Q: What does optB88-vdW give for NiPtFe2 (P2/m)?
A: The volume is 12.7 Å³ per atom.

Task: estimate the DFT (PBEsol) result for AuCuSn2 (P-3m1).
Answer: volume 20.4 Å³ per atom

Q: What does DFT (PBEsol) give for In2ScAlN4 (Pm) (+1% biaxial strain in the (100) plane)?
A: The volume is 14.0 Å³ per atom.

Task: estimate the MACE-MPA-0 (machine-learned potential) result for Y2Al3BN6 (P3m1).
Answer: volume 12.4 Å³ per atom

Task: estimate the DFT (PBEsol) result for Al3PAsSb (P3m1).
Answer: volume 24.4 Å³ per atom

Task: estimate the SCAN result for SiGe (Pmma).
Answer: volume 21.3 Å³ per atom

Q: What does PBE+U give for CoCuLiF6 (Cmm2)?
A: The volume is 11.1 Å³ per atom.

Task: estimate the PBE+D3(BJ) result for TaAsI (P-6m2).
Answer: volume 22.4 Å³ per atom